Computed values

At the DFT (r2SCAN) level, hexagonal NbRhBa2O6 (P-6m2) shows a relative mass taken up as CO2 in the first step of 11.7 %.